DFT results

Compound & Case & Theory & Remark & Minimum eigenvalue of the elastic dipole tensor P(q = -2), electron chemical potential at the VBM (positive for a defect that expands the host) [eV] & Intermediate principal value of the elastic dipole tensor (positive = expansive) for charge state -2, Fermi level at the VBM [eV] & Highest principal component of the elastic dipole tensor, P_max (charge state -2, Fermi level at the valence band maximum, positive for expansion of the host) [eV] \\
\hline
α-Al₂O₃ & pair made of a missing Al atom and substitutional F on the O site (VAl–FO), in its lowest form at each charge & HSEsol & not checked against measurements & 0.4 & 9.5 & 11.1 \\